DFT results

1. C10H9N3 (space group P-1), at 1.5 GPa: HSE06+D3 (remark: doubtful) average electron effective mass 5.30 mₑ
2. Pb4Cd2O4BrCl3 (space group P1), -1.5% biaxial strain in the (010) plane: r2SCAN+rVV10 longest O bond length in the first coordination shell 2.332 Å, lattice strain perpendicular to the (010) planes 1.411 %
3. KLiZn3O4 (space group Cm), +0.5% biaxial strain in the (001) plane: SG4 hole effective mass mh* harmonically averaged over directions 1.026 mₑ
4. ScBr2I (space group C2/m), -2.4% biaxial strain in the (001) plane: r2SCAN+D3(BJ) volume per atom 32.1 Å3/atom
5. KCoO2 (space group P6_3/mmc): HSE06 computed E_gap 4.00 eV
6. CrPd2Ni (space group I-4m2): GGA-PBEsol crystallographic density Dx 10.33 g/cm3, mean nearest-neighbour (NN) spacing 2.618 Å, a-axis length 3.703 Å, unit-cell edge length c 7.583 Å, average distance from the Pd site to its 12 nearest neighbors 2.639 Å
7. Hg2MgZnSe4 (space group Fmm2): PET-MAD-S 1.6 (machine-learned potential) volume per atom 27.0 Å3/atom
8. Mo3Pt4Co (space group Cmm2): MACE-MPA-0 (machine-learned potential) (remark: without LO-TO splitting) ω_max(Γ) 147 cm-1
9. NbCo2 (space group P6_3/mmc): optB88-vdW D(E) averaged from about 0.4 eV below to about 0.4 eV above EF 1.509 states/eV per atom, spin polarisation of the electronic states near the Fermi level -0.29 %, maximum site-projected spin moment 0.031 μB
10. CuInSeS (space group P1), P1 order with 58% unlike pairs: PET-OMat-S (machine-learned potential) total energy with respect to the Cc-ordered phase 27.06 meV/atom
11. Hf6Co4Si3Ge3 (space group Amm2): GGA-PBEsol ΔEf -0.81 eV per atom
12. In4NAs2Sb (space group R3m), -3% uniaxial strain along [0001], other dimensions held: optB88-vdW D(E) averaged from about 0.2 eV below to about 0.2 eV above EF 0.120 states/eV per atom